DFT results

Q: What does vdW-DF-cx give for Ti substituting for Y in YCo2Ga2 (space group Cmme) (1 in 6)?
A: The density of states within about 0.4 eV of the Fermi level is 0.754 states/eV per atom.

Q: What does r2SCAN give for W substituting for V (site 1 of 2) in CaV3Sb4 (space group Fmmm) (1 in 12)?
A: The density of states within about 0.4 eV of the Fermi level is 0.756 states/eV per atom.

Q: What does PBEsol give for a neutral Pd interstitial in Ti4PdS8 (space group C2/m) (26-atom cell)?
A: The density of states within about 0.4 eV of the Fermi level is 0.385 states/eV per atom.

Task: estimate the PBEsol result for tetragonal SbTaTi2 (space group P4_2/mmc, #131).
Answer: density of states within about 0.4 eV of the Fermi level 1.270 states/eV per atom

Q: What does SOGGA give for orthorhombic AuPt5Zn2 (space group Pbam, #55)?
A: The density of states within about 0.4 eV of the Fermi level is 0.755 states/eV per atom.

Q: What does PBEsol give for a neutral V(Ta) center (8-fold site) in tetragonal Ta3W4 (space group I4/mmm, #139) (35-atom cell)?
A: The density of states within about 0.4 eV of the Fermi level is 0.696 states/eV per atom.

Q: What does HISS give for a Ba(Sr) center in orthorhombic CaIn3Pd4Sr2 (space group C222, #21) (1 in 6)?
A: The density of states within about 0.4 eV of the Fermi level is 0.434 states/eV per atom.

Task: estimate the r²SCAN+rVV10 result for a neutral V(Zn) center (9-fold site) in triclinic Ga3Sr3Zn8 (space group P-1, #2) (28-atom cell).
Answer: density of states within about 0.4 eV of the Fermi level 0.380 states/eV per atom